DFT results

According to r²SCAN+rVV10//rev-vdW-DF2, an adlayer of OH on Ir(111) (1.03 nm² cell) (remark: a forced packing, past saturation) has an E_form per adsorbate (mean, 16.5 nm⁻², reference states H2O(g), H2(g)) of 0.08 eV. According to rev-vdW-DF2, an adlayer of iPr-amd on Ni-terminated δ-Ni2Si(100) (axes b < a < c) (1.57 nm² cell, iPr-amd: N,N'-diisopropylacetamidinate) (remark: not checked against measurements; a forced packing, past saturation) has an average formation energy per adsorbate at a coverage of 2.5 nm⁻², relative to gas-phase CH4, NH3 and H2 of 6.40 eV. According to r²SCAN+rVV10//rev-vdW-DF2, atomic F adsorbed on Si-terminated RhSi(011) (MnP structure type, axes b < a < c) (cell cross-section 1.58 nm^2) (remark: not checked against measurements; the surface itself rearranges; lies above a mixture of thinner and denser layers in rev-vdW-DF2; may be far too high, as forms that rebuild the surface were set aside) has a mean formation energy per adsorbate at 10.1 per nm², against F2(g) of -3.87 eV. At the RPBE//rev-vdW-DF2 level, H adlayer on the Al-terminated θ-CuAl2(001) surface (cell cross-section 1.46 nm^2) (remark: not checked against measurements) shows a mean formation energy per adsorbate at 21.9 per nm², against H2(g) of 0.09 eV. At the RPBE//rev-vdW-DF2 level, an adlayer of ScCp on Al/Sc-terminated Al3Sc(111) (cell cross-section 2.03 nm^2) (remark: not checked against measurements) shows an average formation energy per adsorbate with respect to solid Sc, CH4 gas and H2 gas, 3.4 adsorbates/nm² of 4.96 eV, an average formation energy per adsorbate with respect to solid Sc, CH4 gas and H2 gas, 3.9 adsorbates/nm² of 5.23 eV and an average formation energy per adsorbate with respect to solid Sc, CH4 gas and H2 gas, 4.4 adsorbates/nm² of 5.45 eV. At the r²SCAN+rVV10//rev-vdW-DF2 level, an adlayer of CH3C on Ru/Si-terminated CsCl-type RuSi(110) (0.97 nm² cell) (remark: not checked against measurements) shows an E_form per adsorbate (mean, 9.3 nm⁻², reference states CH4(g), H2(g)) of 2.45 eV and an E_form per adsorbate (mean, 10.3 nm⁻², reference states CH4(g), H2(g)) of 2.63 eV. At the r²SCAN+rVV10//rev-vdW-DF2 level, an atomic oxygen overlayer on the silicon-terminated (021) face of C49-TiSi2 (unit cell with a < c < b) (cell cross-section 1.36 nm^2) (remark: not checked against measurements) shows a mean formation energy per adsorbate at 0.7 per nm², against O2(g) of -3.77 eV, a mean formation energy per adsorbate at 2.2 per nm², against O2(g) of -3.80 eV and a mean formation energy per adsorbate at 3.7 per nm², against O2(g) of -3.79 eV. According to RPBE//rev-vdW-DF2, atomic Cl overlayer on the Hf-N co-terminated (100) face of HfN (cell cross-section 1.03 nm^2) (remark: not checked against measurements; the program warned about an electronic state) has a mean formation energy per adsorbate at 8.8 per nm², against Cl2(g) of -2.53 eV, a mean formation energy per adsorbate at 9.7 per nm², against Cl2(g) of -2.33 eV and a mean formation energy per adsorbate at 10.7 per nm², against Cl2(g) of -2.05 eV. At the optB88-vdW//rev-vdW-DF2 level, C2H5 overlayer on IrAl(110) with both Al and Ir exposed (cell cross-section 1.02 nm^2) (remark: not checked against measurements) shows an E_form per adsorbate (mean, 1.0 nm⁻², reference states CH4(g), H2(g)) of 1.02 eV, an E_form per adsorbate (mean, 2.0 nm⁻², reference states CH4(g), H2(g)) of 0.99 eV, an E_form per adsorbate (mean, 2.9 nm⁻², reference states CH4(g), H2(g)) of 0.98 eV, an E_form per adsorbate (mean, 3.9 nm⁻², reference states CH4(g), H2(g)) of 0.98 eV, an E_form per adsorbate (mean, 4.9 nm⁻², reference states CH4(g), H2(g)) of 0.99 eV and an E_form per adsorbate (mean, 5.9 nm⁻², reference states CH4(g), H2(g)) of 1.02 eV. At the r²SCAN+rVV10//rev-vdW-DF2 level, an adlayer of CoCp on Co/Si-terminated CoSi2(110) (cell cross-section 1.21 nm^2) (remark: not checked against measurements; lies above a mixture of thinner and denser layers in rev-vdW-DF2) shows an average formation energy per adsorbate with respect to solid Co, CH4 gas and H2 gas, 4.1 adsorbates/nm² of 5.93 eV. According to rev-vdW-DF2, an adlayer of atomic N on Mo/N-terminated β-Mo2N(001) (cell cross-section 1.08 nm^2) (remark: not checked against measurements; the surface itself rearranges; a forced packing, past saturation) has a mean formation energy per adsorbate at 17.6 per nm², against N2(g) of -0.14 eV. According to optB88-vdW//rev-vdW-DF2, Cp-covered Ni(111) (cell cross-section 0.85 nm^2) (remark: not checked against measurements; at best metastable in rev-vdW-DF2; a forced packing, past saturation) has an E_form per adsorbate (mean, 4.7 nm⁻², reference states CH4(g), H2(g)) of 5.52 eV. At the r²SCAN+rVV10//rev-vdW-DF2 level, an adlayer of tmm on Ru(10-15) (1.35 nm² cell, tmm: trimethylenemethane) (remark: lies above a mixture of thinner and denser layers in rev-vdW-DF2; may be too high, as it was run without spin) shows an E_form per adsorbate (mean, 2.2 nm⁻², reference states CH4(g), H2(g)) of 2.36 eV. According to rev-vdW-DF2, an adlayer of acac on Al-terminated RuAl(100) (1.07 nm² cell, acac: acetylacetonate) (remark: not checked against measurements; at best metastable in rev-vdW-DF2) has an average formation energy per adsorbate at a coverage of 4.7 nm⁻², relative to gas-phase CH4, H2O and H2 of 3.80 eV. At the r²SCAN+rVV10//rev-vdW-DF2 level, the CH3C/MoSi2(110) adlayer (tetragonal, Mo/Si-terminated substrate) (cell cross-section 1.25 nm^2) (remark: not checked against measurements; the surface itself rearranges; at best metastable in rev-vdW-DF2; a forced packing, past saturation) shows an E_form per adsorbate (mean, 11.2 nm⁻², reference states CH4(g), H2(g)) of 2.94 eV. At the RPBE//rev-vdW-DF2 level, atomic H overlayer on the N-Ti co-terminated (100) face of TiN (cell cross-section 1.07 nm^2) (remark: not checked against measurements) shows a mean formation energy per adsorbate at 0.9 per nm², against H2(g) of 0.31 eV, a mean formation energy per adsorbate at 3.7 per nm², against H2(g) of 0.44 eV, a mean formation energy per adsorbate at 5.6 per nm², against H2(g) of 0.47 eV, a mean formation energy per adsorbate at 9.3 per nm², against H2(g) of 0.50 eV and a mean formation energy per adsorbate at 11.2 per nm², against H2(g) of 0.53 eV. According to RPBE//rev-vdW-DF2, an adlayer of atomic O on Si-terminated NbSi2(10-12) (1.53 nm² cell) (remark: not checked against measurements) has a mean formation energy per adsorbate at 0.7 per nm², against O2(g) of -3.34 eV. According to RPBE//rev-vdW-DF2, Cl adlayer on the Pt(111) surface (cell cross-section 1.29 nm^2) (remark: the surface itself rearranges; lies above a mixture of thinner and denser layers in rev-vdW-DF2) has a mean formation energy per adsorbate at 12.4 per nm², against Cl2(g) of -0.07 eV. According to r²SCAN+rVV10//rev-vdW-DF2, Si-terminated IrSi(011) bearing a NH adlayer (axes b < a < c) (cell cross-section 1.57 nm^2) (remark: not checked against measurements; the surface itself rearranges) has an E_form per adsorbate (mean, 10.2 nm⁻², reference states NH3(g), H2(g)) of 0.25 eV. At the RPBE//rev-vdW-DF2 level, an adlayer of Cp on Ni/Si-terminated NiSi(010) (axes b < a < c) (cell cross-section 1.16 nm^2) (remark: not checked against measurements; a forced packing, past saturation) shows an E_form per adsorbate (mean, 4.3 nm⁻², reference states CH4(g), H2(g)) of 7.18 eV. According to r²SCAN+rVV10//rev-vdW-DF2, an atomic Br adlayer on the Sc/Si-terminated ScSi(010) surface (c < a < b) (cell cross-section 1.16 nm^2) (remark: not checked against measurements; at best metastable in rev-vdW-DF2; the program warned about an electronic state) has a mean formation energy per adsorbate at 9.5 per nm², against Br2(g) of -2.27 eV. According to RPBE//rev-vdW-DF2, an adlayer of atomic H on Mo(111) (1.2 nm² cell) (remark: at best metastable in rev-vdW-DF2) has a mean formation energy per adsorbate at 23.3 per nm², against H2(g) of -0.19 eV. At the r²SCAN+rVV10//rev-vdW-DF2 level, adsorbed SiF on the (211) surface of rhodium (cell cross-section 1.07 nm^2) (remark: the surface itself rearranges; the slab's lower magnetic state isn't used) shows an average formation energy per adsorbate at a coverage of 12.2 nm⁻², relative to gas-phase HF, SiH4 and H2 of -3.13 eV. At the rev-vdW-DF2 level, CH3CH(CH2)CH3 adlayer on the Al-terminated Al3Ta (110) facet (cell cross-section 1.4 nm^2) (remark: not checked against measurements) shows an E_form per adsorbate (mean, 5.0 nm⁻², reference states CH4(g), H2(g)) of 2.43 eV and an E_form per adsorbate (mean, 5.7 nm⁻², reference states CH4(g), H2(g)) of 2.81 eV. According to rev-vdW-DF2, Cp-covered Co(0001) (cell cross-section 1.33 nm^2) (remark: not checked against measurements; at best metastable in rev-vdW-DF2) has an E_form per adsorbate (mean, 3.8 nm⁻², reference states CH4(g), H2(g)) of 5.05 eV. According to r²SCAN+rVV10//rev-vdW-DF2, Si-terminated PtSi(011) bearing a SiF adlayer (axes b < a < c) (cell cross-section 1.58 nm^2) (remark: not checked against measurements; the surface itself rearranges; at best metastable in rev-vdW-DF2; a forced packing, past saturation) has an average formation energy per adsorbate at a coverage of 12.7 nm⁻², relative to gas-phase HF, SiH4 and H2 of -1.01 eV. According to r²SCAN+rVV10//rev-vdW-DF2, an adlayer of Me-amd on Al/Ni-terminated NiAl(110) (1.64 nm² cell, Me-amd: N,N'-dimethylacetamidinate) (remark: not checked against measurements; a forced packing, past saturation) has an average formation energy per adsorbate at a coverage of 4.3 nm⁻², relative to gas-phase CH4, NH3 and H2 of 4.52 eV. At the optB88-vdW//rev-vdW-DF2 level, layer of C adatoms on the Al-terminated (110) surface of Al3Ti (cell cross-section 1.4 nm^2) (remark: not checked against measurements; the surface itself rearranges) shows an E_form per adsorbate (mean, 10.7 nm⁻², reference states CH4(g), H2(g)) of 1.61 eV, an E_form per adsorbate (mean, 12.1 nm⁻², reference states CH4(g), H2(g)) of 1.60 eV and an E_form per adsorbate (mean, 12.9 nm⁻², reference states CH4(g), H2(g)) of 1.64 eV. At the r²SCAN+rVV10//rev-vdW-DF2 level, CHC adlayer on the Si-terminated Mo5Si3 (110) facet (cell cross-section 1.01 nm^2) (remark: not checked against measurements; the surface itself rearranges; at best metastable in rev-vdW-DF2; a forced packing, past saturation) shows an E_form per adsorbate (mean, 12.9 nm⁻², reference states CH4(g), H2(g)) of 4.49 eV. At the rev-vdW-DF2 level, Cl adlayer on the W(110) surface (cell cross-section 1.14 nm^2) (remark: lies above a mixture of thinner and denser layers in rev-vdW-DF2) shows a mean formation energy per adsorbate at 11.4 per nm², against Cl2(g) of -2.23 eV. According to rev-vdW-DF2, CH3C overlayer on RhAl(110) with both Al and Rh exposed (cell cross-section 1.01 nm^2) (remark: not checked against measurements) has an E_form per adsorbate (mean, 1.0 nm⁻², reference states CH4(g), H2(g)) of 2.18 eV, an E_form per adsorbate (mean, 2.0 nm⁻², reference states CH4(g), H2(g)) of 2.21 eV, an E_form per adsorbate (mean, 4.0 nm⁻², reference states CH4(g), H2(g)) of 2.38 eV, an E_form per adsorbate (mean, 4.9 nm⁻², reference states CH4(g), H2(g)) of 2.40 eV, an E_form per adsorbate (mean, 5.9 nm⁻², reference states CH4(g), H2(g)) of 2.46 eV and an E_form per adsorbate (mean, 6.9 nm⁻², reference states CH4(g), H2(g)) of 2.52 eV. According to r²SCAN+rVV10//rev-vdW-DF2, adsorbed CHC on the (111) surface of copper (cell cross-section 0.9 nm^2) has an E_form per adsorbate (mean, 13.3 nm⁻², reference states CH4(g), H2(g)) of 5.27 eV.